Na3Ni10O20 (Pmma) by r²SCAN+rVV10 => bulk modulus 75 GPa